Computed values

When AgInSTe (C2) (C2 order) is calculated with DFT-r2SCAN (remark: doubtful: it includes the strain energy of another functional's geometry), the ΔE vs. I212121 order is 3.620 meV atom⁻¹.